Simulation summary

- interstitial O near the interface of amorphous Al2O3 on amorphous In3GaZn2O8, 1.4 Å into the amorphous Al2O3 from interface 2, bonded to 1 Al + 2 O at charge +2, bonded to 3 Al + 1 In at charge -2: TASK (remark: one site in one model; a metastable level in HSE06; the glass itself may hold the carrier; includes a wider rearrangement of the stack; the same calculation in HSE06 missed its lab check) E(-1/-2) − EV, with EV of amorphous In3GaZn2O8 0.32 eV
- interstitial O near the a-HfO2/a-In3GaZn2O8 interface, 0.3 Å into amorphous In3GaZn2O8 from interface 2, bonded to 1 Hf + 1 In + 1 O at charge 0 and to 2 Hf + 1 In at charge -2: HISS (remark: one site in one model; the glass itself may hold the carrier; its depth differs with its charge; the same calculation in HSE06 missed its lab check) E(0/-2) − EV, with EV of amorphous In3GaZn2O8 2.67 eV